Computed values

crystal; space group; system; functional; remark; result; measured
B19 MoPt; -; uniaxially strained by +1% along [001], zero transverse strain; MEAM (force field); -; lowest q = 0 optical phonon frequency ν_opt (minus sign if imaginary) 74.82 cm^-1; -
CdZn₇S₅Se₃; P3m1; -; PET-OMat-S (machine-learned potential); -; "arithmetic mean of the Voigt and Reuss shear moduli 28.32 GPa; Hill-averaged Young's modulus 73.55 GPa; C11 100.0 GPa; C12 44.62 GPa; C13 35.32 GPa; C33 117.9 GPa"; -
pyrochlore Sc₂Si₂O₇; -; -; DD-RSH-CAM; -; calculated Eg 7.56 eV; -
Ti₃Ir₂ZnGaAl₂; Amm2; -; GAM; -; calculated Eg 0.00 eV; -
Y₄O; Pm3̄m; -; MACE-MPA-0 (machine-learned potential); -; "arithmetic mean of the Voigt and Reuss shear moduli 41.40 GPa; Hill-averaged Young's modulus 101.8 GPa; C11 95.47 GPa; C12 46.30 GPa; C44 58.70 GPa; highest Γ-point phonon frequency of the simulation cell 264.8 cm^-1"; -
MgAgVO₄; I4̄; -; PET-OMat-S (machine-learned potential); -; V/N 16.0 Å³ per atom; -
K₂Cd₂OSe₂; C2/m; -; DFT-r2SCAN; -; ΔHf -1.18 eV atom⁻¹; -
GaBrI₂; C2/m; -; PET-OMAD-S+D3(BJ) (machine-learned potential); -; bulk modulus B0 12 GPa; -
Ti4RuAlN2; P-6m2; -; DFT-HSE06; doubtful: it includes the strain energy of another functional's geometry; ΔHf -1.22 eV atom⁻¹; -
Cd₂AlPN₄; Pmn2₁; -; MGGAC; -; electron effective mass m* 0.30 mₑ; -
BaYCuSe₃; Cmcm; -2% equibiaxial strain in (001); DFT-PBEsol; doubtful; static εr 15.7; -
L12 Fe₃Pt; -; -; DFT-HSE06; -; magnetic moment 2.45 μ_B/atom; saturation moment per atom = 2.2 μB (Cu3Au (L1_2) type, ordered, extrapolated to 0 K, magnetization)
MoWS₆; P4cc; -; TM; doubtful: it includes the strain energy of another functional's geometry; ΔHf -0.33 eV atom⁻¹; -
hexagonal GaP; -; +1% equibiaxial strain in (112̄0); r2SCAN+D3(BJ)-ATM; -; "mean electronic dielectric constant ε∞ 9.280; directionally averaged long-wavelength refractive index 3.046"; "unstrained GaP (F-43m): electronic permittivity = 9.075 (single crystal); unstrained GaP (sphalerite, F-43m): refractive index = 3.2"
SbTeSe; C2/m; -; PET-OMAD-S (machine-learned potential); -; V/N 28.3 Å³ per atom; -
Ga₆N₂P₃As; P3m1; +1% equibiaxial strain in (0001); r2SCAN+rVV10+SOC; -; "electronic density of states near the Fermi level (within about 0.4 eV) 0.047 states/eV per atom; strain energy 2.348 meV atom⁻¹; ⟨σ∥⟩ (tension positive) 2.113 GPa"; -
RbSnInBr₆; P312; -; DFT-r2SCAN; -; ΔHf -1.29 eV atom⁻¹; -
YCu₂Ge₂; I4/mmm; -; DFT-r2SCAN; -; "300 K lattice-scattering resistivity in the basal plane 13.52 μΩ-cm; phonon-limited resistivity along the c axis at 300 K 15.45 μΩ-cm; electron-phonon coupling parameter 0.282; mean free path of electrons at 300 K 13.85 nm"; -
SnSiO4; Cmmm; -1% uniaxial strain along [001]; PET-OMat-S (machine-learned potential); -; "lattice thermal conductivity (κxx + κyy + κzz)/3 at 300 K 27.59 W m⁻¹ K⁻¹; lattice thermal conductivity (κxx + κyy + κzz)/3 at 300 K with one isotope per element 28.68 W m⁻¹ K⁻¹"; -
NaHgBiS₄; I4̄; -; DFT (LDA); -; V/N 27.3 Å³ per atom; -
Cs₃AuI₂; I4/mmm; -; rev-vdW-DF2; -; lowest q = 0 optical phonon frequency ν_opt (minus sign if imaginary) 15.33 cm^-1; -
MgCd₄S₅; I4̄; -; DFT-PBEsol; without LO-TO splitting; highest optical phonon frequency at Γ 337 cm^-1; -
Ga₄In₂N₄SbP; Cm; -; DFT-PBEsol; -; bulk modulus B0 109 GPa; -
Ca2SnTe3; Immm; -; DFT-r2SCAN; -; "mean electronic dielectric constant ε∞ 10.71; directionally averaged long-wavelength refractive index 3.273"; -